Simulation summary

compound  symmetry  theory  result
Rb2TlFeF6  P21/c  r2SCAN+U  electron DOS mass m_de 42 m_0; effective density of states for electrons at room temperature 6.9e+21 cm^-3; CB1–CB2 separation within the CBM spin channel 0.00 eV; effective hole mass 1.5 m_0; m*_DOS,h 2.8 m_0; VB effective density of states at room temperature 1.2e+20 cm^-3
tetragonal BeAg₂SiTe₄  No. 82  r2SCAN+rVV10 shifted to the HSE06 gap  index of refraction at 589 nm for light polarized perpendicular to the c-axis 3.56; refractive index along the c axis at 589 nm 3.53